Calculated properties

an As dangling bond (backed by one Al, one Ga and one In) near the interface of Al2O3 on As-terminated In0.5Ga0.5As(001), 1.0 Å into the In0.5Ga0.5As from interface 2, the lower As-terminated (001) face of In0.5Ga0.5As against Al2O3, total charge 0, reaction: As• + H2O → As-OH + H by r2SCAN meta-GGA (remark: one path at one site in one model; a route with other bond changes is lower; the released atom ends up bonded, not free; an end point may not be fully relaxed; more than one step, with one saddle converged; the path dips below its start; HSE06 and r2SCAN have different tops; only H's modes are counted, with one too many at the saddle; not checked against measurements) => zero-point correction to the forward barrier (with hydrogen) -0.174 eV, zero-point correction to the forward barrier (with deuterium) -0.123 eV, zero-point correction to the reverse barrier (with hydrogen) -0.066 eV, zero-point correction to the reverse barrier (with deuterium) -0.047 eV, zero-point correction to the reaction energy (with hydrogen) -0.108 eV, zero-point correction to the reaction energy (with deuterium) -0.077 eV
O₂Si≡Si• centre near the SiO2/Si(110) interface, 1.4 Å into the amorphous SiO2 from interface 1, total charge -1, reaction: Si-H → bare Si + H in a nearby bond by r2SCAN meta-GGA (remark: one path at one site in one model; the bonds that change differ from those named; more than one step, with one saddle converged; a carrier stays in the bands, so the reacting atoms have another charge; only H's modes are counted, with one too many at the saddle; the same calculation in HSE06 missed its lab check) => zero-point correction to the forward barrier (with hydrogen) -0.088 eV, zero-point correction to the forward barrier (with deuterium) -0.062 eV, zero-point correction to the reverse barrier (with hydrogen) -0.063 eV, zero-point correction to the reverse barrier (with deuterium) -0.044 eV, zero-point correction to the reaction energy (with hydrogen) -0.026 eV, zero-point correction to the reaction energy (with deuterium) -0.018 eV